Crystal & System & Method & Remark & Formation energy of the most stable site plus percolation barrier for migration, charge +1 [eV] \\
\hline
H interstitial defect in a low-density amorphous InGaZnO$_4$ network (5.24 g cm⁻³) & N = 168 atoms, sample 4, E$_F$ − E$_{CBM}$ = 0, with respect to ½H$_2$ & r2SCAN & a learned potential made the glass; the activation energy is too high, to judge by measurements & 0.12 \\